Simulation summary

At the PBE level, B₃As₂Sb (Imm2, orthorhombic) (Imm2 order) shows a volume of 15 Å³/atom. According to MACE-MPA-0 (machine-learned potential), Mo₂Ta₃Zr₃Si₄ (Amm2, orthorhombic) has a wavenumber of the lowest-lying optical phonon at the Brillouin zone centre (negative if imaginary) of 71.70 cm⁻¹.